DFT results

Task: estimate the r²SCAN result for the (10-14) surface of YSnP2 (R-3m).
Answer: work function 4.05 eV